GGA-PBEsol gives the Mo-Ni-Al compound MoNi$_{2}$Al [P4/mmm, No. 123] a density of states within about 0.2 eV of the Fermi level of 0.768 states/eV per atom, a mean Fermi velocity of 3.865 10⁵ m/s, a shear modulus (Hill average) of 99.45 GPa, a Young's modulus (Hill average) of 258.5 GPa, an elastic constant C11 of 344.9 GPa and an elastic constant C12 of 126.6 GPa.
optB86b-vdW+U predicts that the lanthanum copper oxide La$_{4}$Cu$_{2}$O [I4/mmm, No. 139] has a density of states within about 0.2 eV of the Fermi level of 0.839 states/eV per atom.
GGA-PBEsol predicts that ordered In$_{0.8}$Al$_{0.2}$As [I-4m2, No. 119] has a formation energy of -0.23 eV per atom.
HISS gives the Ta-Ru compound Ta$_{5}$Ru [Cmmm, No. 65] a volume of 17.1 Å³ per atom.
GFN1-xTB (tight binding) predicts that ordered Si$_{0.5}$Ge$_{1.5}$C$_{3}$ [Cm, No. 8] has a hole mass (harmonic mean over directions) of 0.320 m_e and a highest zone-centre vibration of the computed cell of 865.8 cm⁻¹.
r²SCAN predicts that the Nb-Ag compound Nb$_{3}$Ag$_{2}$ [I4/mmm, No. 139] has a formation energy of 0.11 eV per atom.
DD-PBE0 gives the sodium gallium indium chloride NaGaIn$_{2}$Cl$_{6}$ [R-3, No. 148] a computed band gap of 4.12 eV.
DFT-LDA gives Cs2TlInCl4 [P2/m] a bulk modulus of 24 GPa.
rVV10 predicts that copper stannate [Pmma, No. 51] has a net magnetic moment of 0.20 μB per atom.
SevenNet-l3i5 (machine-learned potential) predicts that the Ti-Ta-Re compound TiTaRe$_{2}$ [Pmmm, No. 47] has a volume of 15.9 Å³ per atom.
r2SCAN+D3(BJ)-ATM gives Ag2PS4 [I-42m] a computed band gap of 0.00 eV.
PET-OMat-S (machine-learned potential) predicts that LiGa2Ge [P4/mmm] has a lowest optical phonon at the zone centre (negative if imaginary) of 87.97 cm⁻¹.
GGA-PBEsol predicts that SnGe$_{5}$Se$_{5}$Te [P3m1, No. 156] (remark: without LO-TO splitting) has a highest zone-center phonon frequency of 191 cm⁻¹.
TPSS predicts that the tungsten titanium molybdenum silicide W$_{2}$TiMoSi$_{4}$ [Pm, No. 6] has a density of states within about 0.2 eV of the Fermi level of 0.513 states/eV per atom.
r²SCAN gives hcp palladium an elastic constant C33 of 272.4 GPa, an elastic constant C44 of 25.31 GPa, a Poisson's ratio (Hill average) of 0.419, a longitudinal speed of sound in a polycrystal of 4.390 km/s, a transverse speed of sound in a polycrystal of 1.636 km/s and an elastic Debye temperature of 223.9 K. Experiment gives Pd (fcc, Fm-3m) a Poisson's ratio of 0.39, a longitudinal speed of sound of 4540 m/s, or 4.54 km/s (293 K) and a transverse speed of sound of 1900 m/s. Experiment gives Pd (phase not stated) a Debye temperature of 275 K (calorimetric, from heat capacity near T = half theta).
HSE06+D3(BJ) gives InGa$_{3}$Te$_{2}$Se$_{2}$ [R3m, No. 160] ((0001)-plane biaxial strain: +0.5%) a volume of 27.3 Å³ per atom.